Compound, Theory, Remark, Energy of the segregated solute minus that at its most stable site in bulk Ru [eV]
Ga grain-boundary diffusion in the (11-21)[1-100] symmetric tilt GB of HCP Ru, DFT (r2SCAN), this method missed its lab check, -0.62